DFT results

MS-PBEl predicts that InAl3N3As (Cm) has an energy of formation of -0.56 eV per atom.